Crystal, Symmetry, Case, Method, Result, lab value
rhombohedral Zr2As2Te, "R-3m, rhombohedral", -, r²SCAN+rVV10, mass density 6.54 g/cm3; formation energy ΔEcp relative to the most competing phases 68 meV atom⁻¹; cohesive energy 5.21 eV atom⁻¹; density of states at the Fermi energy 0.47 per eV per atom, -
monoclinic WO2, -, spin polarization neglected, DFT-r2SCAN, mass density 10.81 g/cm3; cohesive energy 6.43 eV atom⁻¹, "WO2 (P21/c): cohesive energy = 6.71 eV per atom (heats of formation); WO2 (monoclinic, P21/c): density = 10.82 g/cm³ (X-ray density)"
ScMgAg, P-62m, -, DFT-r2SCAN, mass density 4.73 g/cm3; cohesive energy 3.05 eV atom⁻¹; density of states at the Fermi energy 0.835 per eV per atom, -
cubic Co7Ge, "Pm-3, cubic", -, DFT-r2SCAN, mass density 8.93 g/cm3; cohesive energy 4.51 eV atom⁻¹; density of states at the Fermi energy 1.095 per eV per atom, -
triclinic ZnAlPO, "P1, triclinic", -, r²SCAN+rVV10, mass density 3.77 g/cm3; formation energy ΔEcp relative to the most competing phases 97 meV atom⁻¹, -
hexagonal Sc2MnCo3, "P6_3/mmc, hexagonal", -, r²SCAN+rVV10, mass density 6.26 g/cm3; formation energy ΔEcp relative to the most competing phases 29 meV atom⁻¹; cohesive energy 4.73 eV atom⁻¹; density of states at the Fermi energy 0.65 per eV per atom, -
rhombohedral La3O4F, "R-3m, rhombohedral", -, DFT-r2SCAN, mass density 6.25 g/cm3; formation energy ΔEcp relative to the most competing phases 45 meV atom⁻¹; cohesive energy 6.82 eV atom⁻¹, -
WMn3, Cmcm, no spin, DFT-r2SCAN, mass density 12.10 g/cm3; cohesive energy 3.95 eV atom⁻¹; density of states at the Fermi energy 1.032 per eV per atom, -
hexagonal Be19SiO2N10, "P6_3/mmc, hexagonal", -, SCAN, mass density 2.70 g/cm3, -
Ti5NiN, P4/nmm, -, DFT-r2SCAN, mass density 5.31 g/cm3; formation energy ΔEcp relative to the most competing phases 70 meV atom⁻¹; cohesive energy 5.38 eV atom⁻¹; density of states at the Fermi energy 0.71 per eV per atom, -
hexagonal TiCr2Ir3, "P6_3/mmc, hexagonal", -, DFT-r2SCAN, mass density 14.30 g/cm3; formation energy ΔEcp relative to the most competing phases 249 meV atom⁻¹; cohesive energy 5.78 eV atom⁻¹; density of states at the Fermi energy 0.85 per eV per atom, -
rhombohedral (AsF3)(BF3), "R3, rhombohedral", -, r²SCAN+rVV10, mass density 2.99 g/cm3; formation energy ΔEcp relative to the most competing phases 22 meV atom⁻¹; cohesive energy 4.47 eV atom⁻¹, -